180-degree domain wall lying in (100) in ferroelectric Pca21 ZrO2, tetragonal pattern, in-register polar layers, -1% biaxial strain perpendicular to the polar axis by HSE06 on r²SCAN+rVV10 geometries (remark: not checked against measurements) -> EDW 188.4 mJ/m², coherent domain-wall motion barrier per step, with O kept in its cation tetrahedron 64.5 mJ/m²